Computed values

| formula | system | functional | remark | result |
|---|---|---|---|---|
| θ-TaN(0001), with a full layer of NH in the places of the next N | H2 adsorbed, 0.89 nm² slab cell, gas phase at 10 Pa | transition-state theory on rev-vdW-DF2//r2SCAN+rVV10 | not checked against measurements; its electronic state is in doubt | lg θ_eq for molecular adsorption at 250 °C, with no reactions considered -7.9 |
| initially bare Ni(111), after adsorbing 28.9 H per nm² | reaction H(g) → H(surface), 0.62 nm² cell | RPBE//r2SCAN+rVV10 | r2SCAN+rVV10 missed its lab check; its electronic state is in doubt | cumulative average reaction energy up to this coverage, starting from zero -2.42 eV |
| wurtzite GaN co-doped with Zn (16.7% of cation sites) and Hf (16.7% of cation sites) | (0001)-oriented film at 0% biaxial strain, single Ga32Zn8Hf8N48 special quasirandom structure, monodomain | DFT (LDA) | the same calculation in r2SCAN+rVV10 missed its lab check | d33,eff of a clamped film along the film normal 6.33 pm/V |
| wurtzite Al0.67Sc0.33N co-doped with Zn on 2.08% of cation sites and O on 2.08% of anion sites | zero stress, one Al31Sc16ZnN47O special quasirandom structure (SQS) | r2SCAN+rVV10 | - | mass density 3.451 g cm⁻³; effective frequency of polar phonons polarised perpendicular to c 609 cm⁻¹; effective polar phonon frequency for E ∥ c 469 cm⁻¹ |